Simulation summary

ZrCdNAs (R-3m) by DFT (PBEsol) => volume per atom 17 Å3/atom
ordered Mg0.25Hg0.75S (I-42m) by DFT (PBEsol) => lowest zone-center optical phonon frequency (negative if imaginary) 28.45 1/cm